Computed values

HSE gives Ge on Y's site next to interstitial O in cubic Y2O3 (Ia-3) (charge +2, spin 1/2, on the Y site with 6 O at a mean 2.28 Å, about C1 symmetry, nucleus: Ge with 5 O at 1.80 to 1.97 Å, part of the defect, 3.09 Å from the atom with the most spin) (remark: the isotropic part lacks core polarization) an a<sub>iso</sub>(⁷³Ge) of 1.17 MHz and an anisotropic ⁷³Ge hyperfine coupling constant b (A∥ = a + 2b) of -0.06 MHz.
PBEsol on HSE06 geometries gives the complex formed by a fluorine dopant on an oxygen site and a germanium dopant on an aluminum site in sapphire (aluminium oxide) (charge -1, spin 1/2, about C1 symmetry, nucleus: Ge with 2 O at 1.94 to 1.95 Å, part of the defect and with the most spin) (remark: this charge is never the stable one; the isotropic part lacks core polarization) an a<sub>iso</sub>(⁷³Ge) of -21.8 MHz and an anisotropic ⁷³Ge hyperfine coupling constant b (A∥ = a + 2b) of -41.6 MHz.
r2SCAN on HSE06 geometries predicts that a substitutional magnesium impurity in diamond-cubic germanium (Fd-3m) (at the measured lattice, charge -1, spin 1/2, about Cs symmetry, nucleus: Ge with 3 Ge at 2.42 to 2.44 Å and 1 Mg at 2.51 Å, 4.17 Å from the atom with the most spin, mean of 2 alike) (remark: not fully relaxed; probably depends on the cell's size; sensitive to the k-mesh; the isotropic part lacks core polarization) has an a<sub>iso</sub>(⁷³Ge) of -5.69 MHz and an anisotropic ⁷³Ge hyperfine coupling constant b (A∥ = a + 2b) of -1.87 MHz.
HSE predicts that an yttrium dopant on a germanium site in α-quartz germanium oxide (P3<sub>1</sub>21) (charge 0, spin 1/2, about C1 symmetry, nucleus: Ge with 4 O at 1.74 Å, 3.69 Å from the atom with the most spin) (remark: a lower, rearranged state exists; the isotropic part lacks core polarization) has an a<sub>iso</sub>(⁷³Ge) of 0.60 MHz and an anisotropic ⁷³Ge hyperfine coupling constant b (A∥ = a + 2b) of -0.05 MHz.
r2SCAN on HSE06 geometries predicts that the complex formed by a fluorine dopant on an oxygen site and a germanium dopant on a zirconium site in monoclinic zirconium oxide (P2<sub>1</sub>/c) (charge 0, spin 1/2, on the O site with 3 Zr at a mean 2.09 Å, about C1 symmetry, nucleus: Ge with 4 O at 1.83 to 2.23 Å, part of the defect and with the most spin) (remark: this charge is never the stable one; the isotropic part lacks core polarization) has an a<sub>iso</sub>(⁷³Ge) of -1079 MHz and an anisotropic ⁷³Ge hyperfine coupling constant b (A∥ = a + 2b) of -13.8 MHz.
r2SCAN on HSE06 geometries gives a cobalt dopant on a silicon site in zinc-blende SiGe (F-43m) (an ordered alloy, charge 0, spin 1/2, about C3v symmetry, nucleus: Ge with 4 Si at 2.39 to 2.40 Å, 6.05 Å from the atom with the most spin, mean of 3 alike) (remark: may be spin-contaminated; the isotropic part lacks core polarization) an a<sub>iso</sub>(⁷³Ge) of -6.50 MHz and an anisotropic ⁷³Ge hyperfine coupling constant b (A∥ = a + 2b) of -0.92 MHz.